LC-ωPBE-D3(BJ)/SMD//B3LYP-D4 predicts that the aqueous cleavage of the Si-Si bond of SiH2F-SiH3 (a cluster model of silicon) by F⁻ with NH4⁺ (3 further explicit waters, etchant at 1 mol/L, its parts already together, associative path) (remark: this method missed its lab check) has a free energy of the pre-reaction complex with respect to the isolated reactants at 25 °C of 23.9 kJ mol⁻¹, a ΔG for forming the first intermediate, an adduct, from the separate reactants at 25 °C of 0.7 kJ mol⁻¹, a Gibbs energy of the second transition state relative to the separated reactants (Si-O forms and Si-Si breaks, 25 °C) of 80.6 kJ/mol, a ΔG(separated reactants → Int2) at 25 °C, with the bond cleaved and a new substituent on the central atom of 68.9 kJ mol⁻¹, a ΔG(separated reactants → TS3) at 25 °C with 2 H transfers in TS3 of 74.2 kJ mol⁻¹ and a ΔG(separated reactants → product complex) at 25 °C of -94.8 kJ mol⁻¹.

ωB97M-V/SMD//B3LYP-D4 gives the acid hydrolysis of the Si–C bond in SiF3-CH2CH2SiH3 (a cluster model of SiC or SiCO) by H3O⁺ in aqueous solution (1 M etchant, 3 more waters treated explicitly, associative channel) (remark: this method missed its lab check; probably too high, as the hydronium must stay beside the bond) a free energy of the pre-reaction complex with respect to the isolated reactants at 25 °C of 38.9 kJ mol⁻¹, a G(adduct intermediate) − G(separated reactants) at 25 °C of 64.8 kJ mol⁻¹, a Gibbs energy of the second transition state relative to the separated reactants (Si-O forms, Si-C breaks and 2 H transfers, 25 °C) of 182.0 kJ/mol and a ΔG(separated reactants → product complex) at 25 °C of -34.0 kJ mol⁻¹.

PBE0-D3(BJ)/SMD//B3LYP-D4 predicts that the aqueous cleavage of the Al-O bond of [Al(OH)3-OSi(OH)3]⁻ (a cluster model of a silicate of Al) by HF with H3O⁺ (with 3 extra waters treated explicitly, 1 mol L⁻¹ preassembled etchant, metal first coordinates the incoming group) (remark: this method missed its lab check; includes the metal's uptake of water; the metal may hold too few waters; forms with a further bridge, which can be much lower, were left out) has a free energy of the pre-reaction complex with respect to the isolated reactants at 25 °C of -41.4 kJ mol⁻¹.

r2SCAN-D4/SMD//B3LYP-D4 gives In-N bond breaking by F⁻(aq) in InN modeled as an In(NH2)2(NH3)-NHIn(NH2)2(NH3) cluster (pathway with the entering group first bound to the metal, at 1 M etchant with 3 more explicit waters) (remark: this method missed its lab check; includes the metal's uptake of water; the metal may hold too few waters; forms with a further bridge, which can be much lower, were left out) a free energy of the pre-reaction complex with respect to the isolated reactants at 25 °C of -118.5 kJ mol⁻¹, an activation free energy from the separated reactants to the first transition state (In–F bond formation) at 25 °C of -80.3 kJ mol⁻¹, a G(intermediate) − G(separated reactants) at 25 °C (bond intact, new non-aqua ligand on the metal) of -104.1 kJ mol⁻¹, a Gibbs energy at 25 °C of the second transition state, where the indium–nitrogen bond breaks, referenced to infinitely separated reactants of -75.7 kJ mol⁻¹ and a ΔG(separated reactants → product complex) at 25 °C of -90.3 kJ mol⁻¹.

ωB97M-V/C-PCM//B3LYP-D4 gives the breaking of the Si-C bond by H2O attack on Si(OH)3-CH3 (a molecular model of low-k organosilicate) in aqueous media (no additional explicit waters, 1 M etchant, direct pathway without adduct formation) (remark: this method missed its lab check) a free energy of the pre-reaction complex with respect to the isolated reactants at 25 °C of 7.8 kJ mol⁻¹, a free energy of the activated complex relative to the isolated reactants, Si-O bond forming as the Si-C bond breaks with H transfer, 25 °C of 211.0 kJ mol⁻¹ and a ΔG(separated reactants → product complex) at 25 °C of -80.8 kJ mol⁻¹.

ωB97M-V/C-PCM//B3LYP-D4 gives the aqueous cleavage of the Si-Sb bond of Si(OH)3-SbH2 (a cluster model of antimony-doped silicon) by water (in neat water with 3 additional explicit waters, associative route) (remark: this method missed its lab check) a free energy of the pre-reaction complex with respect to the isolated reactants at 25 °C of 13.1 kJ mol⁻¹, an activation free energy from the separated reactants to the first transition state (Si–O bond formation) at 25 °C of 55.6 kJ mol⁻¹, a ΔG for forming the first intermediate, an adduct, from the separate reactants at 25 °C of 57.8 kJ mol⁻¹, a ΔG(separated reactants → TS2) for Si–Sb bond cleavage with transfer of hydrogen at 25 °C of 58.6 kJ mol⁻¹, a ΔG(separated reactants → Int2) at 25 °C, with the bond cleaved and a new substituent on the central atom of 32.6 kJ mol⁻¹ and a TS3 free energy referenced to the free reactants (H transfer, 25 °C) of 30.9 kJ mol⁻¹.

r2SCAN-D4/SMD//B3LYP-D4 gives the aqueous cleavage of the Si-O bond of Si(CH3)(OH)2-OH (a cluster model of a low-k organosilicate) by OH⁻ (1 M etchant, 3 more waters treated explicitly, associative channel) (remark: this method missed its lab check) a free energy of the pre-reaction complex with respect to the isolated reactants at 25 °C of -4.9 kJ mol⁻¹, an activation free energy from the separated reactants to the first transition state (Si–O bond formation) at 25 °C of 46.0 kJ mol⁻¹, a G(adduct intermediate) − G(separated reactants) at 25 °C of 37.1 kJ mol⁻¹, a Gibbs energy at 25 °C of the second transition state, where the silicon–oxygen bond breaks, referenced to infinitely separated reactants of 46.0 kJ mol⁻¹ and a ΔG(separated reactants → product complex) at 25 °C of -5.2 kJ mol⁻¹.

LC-ωPBE-D3(BJ)/SMD//B3LYP-D4 gives the aqueous oxidation of the Si-Si bond of SiF3-SiH2PH2 (a cluster model of phosphorus-doped silicon) by peracetic acid (multistep oxidation in 1 M etchant with 3 extra explicit solvent waters) (remark: this method missed its lab check) a free energy of the pre-reaction complex with respect to the isolated reactants at 25 °C of 28.8 kJ mol⁻¹, a Gibbs free energy difference ΔG at 25 °C of transition state 1 (Si-O formation accompanied by H transfer) with respect to the sum of the isolated reactants of 29.4 kJ mol⁻¹, a G(adduct intermediate) − G(separated reactants) at 25 °C of 24.1 kJ mol⁻¹, a G(TS2) − G(separated reactants), 2 Si–O bonds form, Si–Si breaks, O–O breaks, 25 °C of 66.9 kJ mol⁻¹ and a ΔG(separated reactants → product complex) at 25 °C of -511.6 kJ mol⁻¹.

ωB97M-V/SMD//B3LYP-D4 gives the aqueous cleavage of the Si-N bond of Si(SiH3)3-NHSiH3 (a cluster model of silicon-rich nitride) by HF with H3O⁺ (associative reaction path, 1 M etchant as a preformed complex, 3 added explicit waters) (remark: this method missed its lab check) a free energy of the pre-reaction complex with respect to the isolated reactants at 25 °C of 11.8 kJ mol⁻¹, a free energy of TS1 with respect to the isolated reactants at 25 °C (Si–F formation with 2 H transfers) of 12.7 kJ mol⁻¹, a G(adduct intermediate) − G(separated reactants) at 25 °C of -5.6 kJ mol⁻¹ and a ΔG(separated reactants → product complex) at 25 °C of -44.5 kJ mol⁻¹.

r2SCAN-D4/SMD//B3LYP-D4 predicts that Si-Si bond cleavage in Si(OH)3-SiH2SiH3 (a cluster model of silicon) by F⁻ in aqueous solution (1 M etchant, 3 more waters treated explicitly, associative channel) (remark: this method missed its lab check) has a free energy of the pre-reaction complex with respect to the isolated reactants at 25 °C of 2.8 kJ mol⁻¹, an activation free energy from the separated reactants to the first transition state (Si–F bond formation) at 25 °C of 36.1 kJ mol⁻¹, a ΔG for forming the first intermediate, an adduct, from the separate reactants at 25 °C of 19.8 kJ mol⁻¹, a G(TS2) − G(separated reactants) for the Si–Si bond-breaking step at 25 °C of 34.9 kJ mol⁻¹, a ΔG(separated reactants → Int2) at 25 °C, with the bond cleaved and a new substituent on the central atom of 5.7 kJ mol⁻¹ and a TS3 free energy referenced to the free reactants (H transfer, 25 °C) of 3.3 kJ mol⁻¹.

r2SCAN-D4/SMD//B3LYP-D4 gives the aqueous oxidation of the Si-H bond of Si-H at a corner of a ten-atom cage cut from silicon and capped with H, as on a (111) face (a cluster model of silicon) by H2O2 with NH3 (3 further explicit waters, etchant at 1 mol/L, its parts already together, multistep oxidation) (remark: this method missed its lab check) a free energy of the pre-reaction complex with respect to the isolated reactants at 25 °C of 26.4 kJ mol⁻¹, an activation free energy from the separated reactants to the first transition state (Si–O bond formation) at 25 °C of 59.3 kJ mol⁻¹, a G(adduct intermediate) − G(separated reactants) at 25 °C of 52.9 kJ mol⁻¹, a Gibbs free energy of TS2 (H–O formation, Si–H and O–O cleavage, H transfer) relative to the separated reactants at 25 °C of 66.7 kJ mol⁻¹ and a ΔG(separated reactants → product complex) at 25 °C of -384.4 kJ mol⁻¹.

PBE0-D3(BJ)/SMD//B3LYP-D4 predicts that the aqueous cleavage of the In-P bond of In(OH)2(H2O)-PH2 (a cluster model of InP) by HF (4 further explicit waters, etchant at 1 mol/L, a path on which the metal first binds the new group) (remark: this method missed its lab check; includes the metal's uptake of water; the metal may hold too few waters) has a free energy of the pre-reaction complex with respect to the isolated reactants at 25 °C of -23.4 kJ mol⁻¹, a ΔG‡ of the first step (H transfer) measured from the separated reactants at 25 °C of 38.1 kJ mol⁻¹, a first-intermediate Gibbs energy relative to separated reactants, bond unbroken and no new group apart from water on the metal at 25 °C of 15.0 kJ mol⁻¹, a Gibbs free energy of TS2 (In–F bond formation) relative to the separated reactants at 25 °C of 40.3 kJ mol⁻¹, a free energy of intermediate 2, with the bond unbroken and a new non-aqua ligand on the metal centre, relative to the isolated reactants at 25 °C of 5.7 kJ mol⁻¹ and a ΔG(TS3, In–P cleavage) vs. separated reactants at 25 °C of 15.1 kJ mol⁻¹.

LC-ωPBE-D3(BJ)/SMD//B3LYP-D4 predicts that the aqueous oxidation of the Si-H bond of Si(OH)-H on an edge of a ten-atom cage cut from silicon and capped with H, as on a (100) face (a cluster model of silicon) by ClO⁻ (3 further explicit waters, etchant at 1 mol/L, multistep oxidation) (remark: this method missed its lab check) has a free energy of the pre-reaction complex with respect to the isolated reactants at 25 °C of 19.0 kJ mol⁻¹, an activation free energy from the separated reactants to the first transition state (Si–O bond formation) at 25 °C of 35.6 kJ mol⁻¹, a G(adduct intermediate) − G(separated reactants) at 25 °C of 33.0 kJ mol⁻¹, a ΔG‡_TS2 vs. infinitely separated reactants, H-O formation with Si-H and O-Cl scission, 25 °C of 91.9 kJ mol⁻¹ and a ΔG(separated reactants → product complex) at 25 °C of -402.0 kJ mol⁻¹.

ωB97M-V/SMD//B3LYP-D4 gives the aqueous oxidation of the Ge-Si bond of Ge(OH)-Si at a corner of a ten-atom cage cut from silicon and capped with H, as on a (111) face, with Si elsewhere (a cluster model of SiGe) by H2O2 (multistep oxidation in 1 M etchant with 3 extra explicit solvent waters) (remark: this method missed its lab check) a free energy of the pre-reaction complex with respect to the isolated reactants at 25 °C of 19.4 kJ mol⁻¹, a free energy of TS1 with respect to the isolated reactants at 25 °C (Si–O formation with 3 H transfers) of 78.3 kJ mol⁻¹, a G_rel of the first intermediate (uncleaved bond) at 25 °C, referenced to the free reactants of 68.6 kJ mol⁻¹, a Gibbs energy at 25 °C of the second transition state, where the germanium–silicon bond breaks, referenced to infinitely separated reactants of 81.8 kJ mol⁻¹, a Gibbs free energy of the second intermediate (bond cleaved, nothing in its place) relative to the separated reactants at 25 °C of 54.6 kJ mol⁻¹ and a Gibbs energy of the third transition state relative to the separated reactants (Ge-O forms, O-O breaks and 2 H transfers, 25 °C) of 86.5 kJ/mol.

ωB97M-V/SMD//B3LYP-D4 gives the cleavage of the Si–H bond in the silicon cluster model Si(SiH3)3–H by HF in aqueous solution (1 further explicit water, etchant at 1 mol/L, direct path with no adduct) (remark: this method missed its lab check) a free energy of the pre-reaction complex with respect to the isolated reactants at 25 °C of 23.8 kJ mol⁻¹, an activation free energy ΔG‡ for Si–H scission with Si–F bond formation and 2 H transfers at 25 °C (referenced to infinitely separated reactants) of 153.4 kJ mol⁻¹ and a ΔG(separated reactants → product complex) at 25 °C of -28.0 kJ mol⁻¹.

ωB97M-V/C-PCM//B3LYP-D4 gives the breaking of the Si-O bond by H2O attack on Si(CH3)2(OH)-OH (a molecular model of low-k organosilicate) in aqueous media (in neat water with 3 additional explicit waters, associative route) (remark: this method missed its lab check) a free energy of the pre-reaction complex with respect to the isolated reactants at 25 °C of 9.6 kJ mol⁻¹, a free energy of TS1 with respect to the isolated reactants at 25 °C (Si–O formation with 3 H transfers) of 139.1 kJ mol⁻¹, a ΔG for forming the first intermediate, an adduct, from the separate reactants at 25 °C of 118.0 kJ mol⁻¹, a second-intermediate free energy referenced to the free reactants (adduct, 25 °C) of 141.1 kJ mol⁻¹, a Gibbs energy ΔG at 25 °C of the third intermediate (an adduct) referenced to infinitely separated reactants of 119.2 kJ mol⁻¹ and a ΔG‡(TS4) vs. separated reactants, Si-O breaks, 3 H transfers, 25 °C of 138.3 kJ mol⁻¹.